First-principles data

Task: estimate the DFT-HSE06 result for YAgTe2 (No. 113).
Answer: computed band gap E_g 1.45 eV

Q: What does DFT-HSE06 give for CsNa2BN2 (No. 139)?
A: The computed band gap E_g is 3.59 eV.

Task: estimate the r2SCAN+rVV10 result for Ba4Sn9Bi3 (No. 160).
Answer: computed band gap E_g 0.00 eV

Q: What does r2SCAN0 give for Y3Au3Sb4 (No. 220)?
A: The computed band gap E_g is 1.67 eV.

Q: What does r2SCAN+rVV10 give for Ca3AlSb3 (No. 62)?
A: The computed band gap E_g is 0.56 eV.
In experiments on it, the band gap is 0.65 eV.

Task: estimate the r2SCAN+rVV10 result for K3BiAs6Se12 (P-3).
Answer: computed band gap E_g 1.70 eV

Q: What does DFT-HSE06 give for ordered CdSnSb0.5P1.5 (No. 5)?
A: The computed band gap E_g is 0.80 eV.

Q: What does DFT-HSE06 give for CuHg2AlS4 (I-4)?
A: The computed band gap E_g is 1.38 eV.

Task: estimate the evGW0 result for Li5YS4 (C2/m).
Answer: computed band gap E_g 4.63 eV

Q: What does DFT-r2SCAN give for SrSnGeO5 (No. 15)?
A: The computed band gap E_g is 3.22 eV.

Q: What does DFT-HSE06 give for SmInS3 (No. 62) (remark: 4f levels left out)?
A: The computed band gap E_g is 1.66 eV.

Task: estimate the DFT-HSE06 result for Li2SnSe3 (No. 12).
Answer: computed band gap E_g 1.41 eV

Task: estimate the DFT-r2SCAN result for Zn2SnS4 (No. 121).
Answer: computed band gap E_g 2.17 eV

Task: estimate the DFT-r2SCAN result for La3Cu2Ge4 (No. 189).
Answer: computed band gap E_g 0.00 eV

Q: What does DFT-HSE06 give for Ca2TiSnSi2O10 (No. 2)?
A: The computed band gap E_g is 5.05 eV.

Q: What does DFT-HSE06 give for Bi4SeS2 (R-3m)?
A: The computed band gap E_g is 0.00 eV.

Task: estimate the DFT-HSE06 result for In2HfO5 (No. 62).
Answer: computed band gap E_g 3.12 eV

Q: What does DFT-r2SCAN give for pyrochlore Cd2Ru2O7?
A: The computed band gap E_g is 0.48 eV.

Task: estimate the DFT-HSE06 result for ordered Ba0.4Sr0.6Nb2O6 (No. 1).
Answer: computed band gap E_g 3.62 eV
Experiment gives Ba0.4Sr0.6Nb2O6 (alloy, tetragonal tungsten bronze, P4bm) an optical gap of 3.85 eV (single crystal, spectroscopic ellipsometry).

Q: What does DFT-HSE06 give for Ag2AlBSe4 (No. 82)?
A: The computed band gap E_g is 2.42 eV.

Q: What does r2SCAN+rVV10 give for SnV4O12 (No. 5)?
A: The computed band gap E_g is 3.02 eV.

Q: What does an optimally tuned hybrid with spin-orbit coupling give for K2NaAlAs2 (No. 72)?
A: The computed band gap E_g is 2.44 eV.

Task: estimate the DFT-HSE06 result for ordered CuAlTe0.5S1.5 (No. 5).
Answer: computed band gap E_g 2.44 eV

Q: What does an optimally tuned hybrid give for Al2Si2O7 (C2/c)?
A: The computed band gap E_g is 9.28 eV.

Q: What does r2SCAN+rVV10 give for Li2Pt2Sn (No. 164)?
A: The computed band gap E_g is 0.00 eV.

Task: estimate the DD-r2SCANH with spin-orbit coupling result for ordered Ga0.5Al0.5Sb (No. 160).
Answer: computed band gap E_g 0.90 eV

Q: What does DD-RSH-CAM with spin-orbit coupling give for Sr2CaBN3 (P4/mmm)?
A: The computed band gap E_g is 2.16 eV.

Task: estimate the DFT-HSE06 result for GeCl (No. 166).
Answer: computed band gap E_g 0.97 eV

Task: estimate the DFT-HSE06 result for spinel CdIn2O4.
Answer: computed band gap E_g 2.53 eV

Task: estimate the DFT-HSE06 result for Pb5Bi2Te8 (No. 164) (remark: without spin-orbit coupling).
Answer: computed band gap E_g 0.95 eV

Q: What does r2SCAN+rVV10 give for K2Ce2S5 (Cmce)?
A: The computed band gap E_g is 0.70 eV.

Task: estimate the DFT-HSE06 result for Sr2Bi4Ti5O18 (No. 41).
Answer: computed band gap E_g 3.83 eV